Simulation summary

AsB (F4̄3m), full screw dislocation, Burgers vector 1/2⟨110⟩, line along ⟨110⟩, core structure: glide set, reconstructed with a double period, dipole array with cores 17 Å apart / HSE06 on r2SCAN geometries (remark: this method missed its lab check) / E_HOMO − E_VBM(bulk), with bulk Eg = 1.84 eV: 0.13 eV / energy of the lowest empty state with respect to the top of the bulk valence band, at a bulk energy gap of 1.84 eV: 1.27 eV
AlN (P6₃mc), mixed-type threading dislocation with Burgers vector a+c, 1/3⟨11-23⟩ dislocation on (11̄00), line parallel to [0001], energetically preferred core among those found, dipole separation 17 Å / dielectric-dependent r2SCAN hybrid on r2SCAN geometries (remark: the same calculation in HSE06 missed its lab check) / energy of the highest occupied state above the bulk valence band maximum, taken over both cores, for a bulk band gap of 6.64 eV: 0.71 eV / lowest unoccupied level relative to the bulk VBM (over both cores, bulk band gap 6.64 eV): 5.74 eV
TeZn (F4̄3m), non-dissociated 60° dislocation, Burgers vector 1/2⟨110⟩, line along ⟨110⟩, glide plane (111), core structure: glide set, with a 5/7 ring and a single period, dipole array with cores 21 Å apart / dielectric-dependent r2SCAN hybrid on r2SCAN geometries (remark: the same calculation in HSE06 missed its lab check; the cell has little or no gap, so it may not be converged) / energy of the highest occupied state above the bulk valence band maximum, taken over both cores, for a bulk band gap of 2.5 eV: 0.82 eV / lowest unoccupied level relative to the bulk VBM (over both cores, bulk band gap 2.5 eV): 1.35 eV
Ge (Fd-3m), perfect 60° dislocation, Burgers vector 1/2⟨110⟩, line along ⟨110⟩, glide plane (111), core structure: shuffle set, reconstructed, split or spread over 6 Å, dipole array with cores 18 Å apart / dielectric-dependent r2SCAN hybrid on r2SCAN geometries (remark: the same calculation in HSE06 missed its lab check; the cell has little or no gap, so it may not be converged; an electronic state is unsure) / E_HOMO − E_VBM(bulk), with bulk Eg = 0.59 eV: 0.12 eV / energy of the lowest empty state with respect to the top of the bulk valence band, at a bulk energy gap of 0.59 eV: 0.17 eV